DFT results

- Gd2Mo3O12 (space group Pba2): r²SCAN electron band mass 3.10 m₀
- AgBaF<sub>6</sub> (space group P-1, No. 2): HSE06 calculated E<sub>g</sub> 2.18 eV